K$_2$LiAlH$_6$(01$\bar{1}$2) surface in R$\bar{3}$m, K-terminated, with H beneath, from the bulk band edges by DFT-HSE06 => electron affinity 0.19 eV
Mn$_3$VCl$_8$ in R$\bar{3}$m by r2SCAN+U+rVV10 => exfoliation energy (E$_{exf}$) 12.7 meV/Å^2, layer exfoliation energy (ΔE$_{exf}$) 49 meV atom⁻¹, monolayer IP 6.28 eV, electron affinity (EA) of a single layer 3.20 eV
Cu$_2$CdSnTe$_3$S(010) surface in Cm, terminated by half a layer of Te, with Cu beneath by r2SCAN+rVV10 => Te surface-atom displacement along the outward normal, referenced to the slab center 0.25 Å
TlHgAsS$_3$(110) surface in Cmce, Tl-terminated, with S and 2 S beneath by r2SCAN+rVV10 => Tl surface-atom displacement along the outward normal, referenced to the slab center 0.13 Å